First-principles data

Crystal & Space group & Theory & Maximum magnetocaloric entropy change per unit volume at 5 T [mJ/(cm³ K)] & Maximum magnetocaloric entropy change per unit mass at 5 T [J/(kg K)] \\
\hline
Lu2Mn2O7 & Fd-3m & classical Monte Carlo in a field (on HSE06's couplings and r2SCAN+U's moments) & 55.8 & 6.9 \\